Task: estimate the r2SCAN+rVV10 result for RuCp2 adsorbed on bare Si0.5Ge0.5(100), with buckled dimers (p(2×2)) (coverage 0.82 per nm², intact) (remark: partly dissociated, with a bond stretched by over 18%; one random arrangement of the alloy).
Answer: ΔE_vac on adsorption -1.38 eV

Q: What does r2SCAN+rVV10 give for atomic N adsorbed on bare Si(111), with adatoms and rest atoms (2×2) (coverage 0.65 per nm²)?
A: The ΔE_vac on adsorption is 0.09 eV and the absolute value of the Hirshfeld magnetic moment on the adsorbate is 0.00 μB.